r2SCAN+U gives beta-CrPO₄ [Cmcm] (remark: with a gain too small to trust) a twist of the spin spiral of 247 ° per nm, a period of the spin spiral of 15 Å and an angle from collinear of the spiral's nearest spins that turn of 64 °.